First-principles data

Crystal & System & Functional & Remark & Quadrupole coupling C_Q of ¹⁷O [MHz] \\
\hline
amorphous form of InGaZnO$_{4}$ & O atom (bonded to 2 In, 1 Ga and 1 Zn; 2.47 Å from the defect) at interstitial H (charge -1; as H on metal; nearest metals Ga at 1.8 Å, In at 2.0 Å, Ga at 2.9 Å, In at 2.9 Å and In at 3.0 Å) & HSE06 on r²SCAN geometries & such values missed their lab check; a learned potential made the glass; usually not the lowest form at this charge & -3.48 \\